[r2SCAN+rVV10] F5K5O6Ti3 (P21, No. 4): e33,max = 2.46 C/m2, largest d33 over all crystal orientations = 45.3 pC/N, largest g33 over all crystal orientations = 162.9 mV m/N, largest shear piezoelectric strain constant = 106.8 pC/N, hydrostatic charge constant (dh) = 10.8 pC/N, largest squared coupling factor of the longitudinal thickness mode = 27.6 %
[PBEsol] NaOH (Cmc21): e33,max = 0.33 C/m2, largest d33 over all crystal orientations = 13.7 pC/N, largest g33 over all crystal orientations = 109.6 mV m/N, largest shear piezoelectric strain constant = 21.9 pC/N, hydrostatic charge constant (dh) = 2.4 pC/N, largest squared coupling factor of the longitudinal thickness mode = 1.7 %
[PBEsol] lithium tetrahydridoberyllate (Pna21, No. 33): e33,max = 0.77 C/m2, largest d33 over all crystal orientations = 31.6 pC/N, largest g33 over all crystal orientations = 305.5 mV m/N, largest shear piezoelectric strain constant = 37.1 pC/N, hydrostatic charge constant (dh) = 10.8 pC/N, largest squared coupling factor of the longitudinal thickness mode = 19.7 %
[r2SCAN+rVV10] KSbP2Se6 (P21): e33,max = 0.38 C/m2, largest d33 over all crystal orientations = 19.7 pC/N, largest g33 over all crystal orientations = 196.5 mV m/N, largest shear piezoelectric strain constant = 20.2 pC/N, hydrostatic charge constant (dh) = 16.5 pC/N, largest squared coupling factor of the longitudinal thickness mode = 6.6 %
[PBEsol] CaLi2S4Sn (Pmn21, No. 31): e33,max = 0.91 C/m2, largest d33 over all crystal orientations = 65.7 pC/N, largest g33 over all crystal orientations = 415.5 mV m/N, largest shear piezoelectric strain constant = 75.0 pC/N, hydrostatic charge constant (dh) = 15.4 pC/N, largest squared coupling factor of the longitudinal thickness mode = 21.5 %
[PBEsol] stannous monofluorophosphate (Cc, No. 9): e33,max = 0.34 C/m2, hydrostatic charge constant (dh) = 14.3 pC/N, largest squared coupling factor of the longitudinal thickness mode = 13.9 %, max. thickness-shear k² = 16.0 %, maximum e31,f = 0.25 C/m2, highest thin-film figure of merit for energy harvesting (e31,f²/ε) = 1.3 GPa
[PBEsol] CdK2S4Sn (C2, No. 5): e33,max = 0.54 C/m2, hydrostatic charge constant (dh) = 12.3 pC/N, largest squared coupling factor of the longitudinal thickness mode = 10.0 %, max. thickness-shear k² = 14.6 %, maximum e31,f = 0.70 C/m2, highest thin-film figure of merit for energy harvesting (e31,f²/ε) = 4.8 GPa
[r2SCAN] FrO12Te2V3 (P63, No. 173): e33,max = 0.38 C/m2, largest d33 over all crystal orientations = 3.4 pC/N, largest g33 over all crystal orientations = 30.9 mV m/N, largest shear piezoelectric strain constant = 3.8 pC/N, hydrostatic charge constant (dh) = 9.6 pC/N, largest squared coupling factor of the longitudinal thickness mode = 2.1 %
[r2SCAN] Sr2Ge2TeO9 (I222): e33,max = 0.58 C/m2, largest d33 over all crystal orientations = 5.8 pC/N, largest g33 over all crystal orientations = 57.7 mV m/N, largest shear piezoelectric strain constant = 14.6 pC/N, hydrostatic charge constant (dh) = 0.0 pC/N, largest squared coupling factor of the longitudinal thickness mode = 2.2 %
[PBEsol] Cd(IO3)2 (P21): e33,max = 1.32 C/m2, largest d33 over all crystal orientations = 69.7 pC/N, largest g33 over all crystal orientations = 552.1 mV m/N, largest shear piezoelectric strain constant = 56.4 pC/N, hydrostatic charge constant (dh) = 53.1 pC/N, largest squared coupling factor of the longitudinal thickness mode = 42.0 %
[PBEsol] AuEr3GeS7 (P63, No. 173): e33,max = 1.40 C/m2, largest d33 over all crystal orientations = 22.9 pC/N, largest g33 over all crystal orientations = 113.3 mV m/N, largest shear piezoelectric strain constant = 26.4 pC/N, hydrostatic charge constant (dh) = 4.7 pC/N, largest squared coupling factor of the longitudinal thickness mode = 10.1 %
[r2SCAN] Cs3F7Pb2 (Pc, No. 7): e33,max = 0.56 C/m2, largest d33 over all crystal orientations = 32.2 pC/N, largest g33 over all crystal orientations = 240.3 mV m/N, largest shear piezoelectric strain constant = 68.8 pC/N, hydrostatic charge constant (dh) = 3.8 pC/N, largest squared coupling factor of the longitudinal thickness mode = 6.5 %